* missing O atom with S added, near the boundary of amorphous SiO2 on amorphous InGaZnO4 (model 2), in the amorphous InGaZnO4, 0.5 Å away from interface 2: DFT (r2SCAN) (remark: one site in one model; the defect moves or rebonds away from this site; a lower structure may be missing; not checked against measurements) passivation reaction energy (negative if exothermic) exchanging atoms with orthorhombic S8 (Fermi level at mid-gap of amorphous InGaZnO4) 1.36 eV, H2S passivation energy with H2 as by-product, negative when exothermic, Fermi level mid-gap in amorphous InGaZnO4 1.64 eV